- rhombohedral Sr3Bi2O8 in R-3m, rhombohedral: vdW-DF2 mean electron effective mass 0.22 m_e